First-principles data

DFT (PBE) run on GaAlN2 (space group P3m1), -1.6% biaxial strain in the (11-20) plane finished: strain perpendicular to the (11-20) plane = 1.050 %
DFT (PBEsol) run on Sn3Ge3Si2 (space group No. 156), biaxial ε∥ = -0.5%, (11-20) plane finished: strain perpendicular to the (11-20) plane = 0.333 %
DFT (PBE) run on Mg3Zn4O7 (space group No. 160), biaxial ε∥ = +1%, (11-20) plane finished: strain perpendicular to the (11-20) plane = -0.805 %
DFT (r2SCAN) run on VPbS2 (space group P63/mmc), -3% biaxial strain in the (11-20) plane finished: strain perpendicular to the (11-20) plane = 1.605 %
DFT (PBEsol) run on W3Mn3Pt2 (space group No. 187), biaxial ε∥ = -3%, (11-20) plane finished: strain perpendicular to the (11-20) plane = 3.525 %
DFT (PBEsol) run on Fe2Rh3In (space group No. 164), biaxial ε∥ = +1%, (11-20) plane finished: strain perpendicular to the (11-20) plane = -0.949 %
DFT (PBEsol) run on Fe3N (space group No. 182), biaxial ε∥ = -1%, (11-20) plane finished: strain perpendicular to the (11-20) plane = 0.945 %
DFT (PBEsol) run on wurtzite LiF (space group P63mc), +1% biaxial strain in the (11-20) plane finished: strain perpendicular to the (11-20) plane = -1.024 %